When TiRhNi2 in I4/mmm (lattice fixed to that of TiRhCu2) is calculated with PBEsol+SOC, the density of states within about 0.2 eV of the Fermi level is 1.131 states/eV per atom, the largest spin moment on one atom is 0.407 μB and the largest orbital moment on one atom, in size is 0.042 μB. We ran GGA-PBEsol on Sr2CuO2F in R-3m and found that its calculated smallest direct gap is 2.407 eV. We ran r²SCAN on ScAlN2 in R3m (-2% biaxial strain in the (11-20) plane) and found that its energy relative to the unstrained cell is 10.85 meV/atom and its mean in-plane stress, positive in tension is -6.726 GPa. We ran DFT-LDA on Hg3Mg4Se7 in R3 (remark: doubtful: it includes the strain energy of another functional's geometry) and found that its formation energy is -0.77 eV per atom. We ran optPBE-vdW on MgHfIr2 in Immm and found that its volume is 16.4 Å³ per atom. When KCdCl2Br in P4/mmm is calculated with DFT-LDA (remark: without LO-TO splitting), the highest zone-center phonon is 273 cm⁻¹. We ran DFT-LDA on Ca2Os2Ge2C in C2/m and found that its density of states within about 0.4 eV of the Fermi level is 0.361 states/eV per atom. We ran HSE on LaHfAs2 in R-3m and found that its volume is 23.8 Å³ per atom.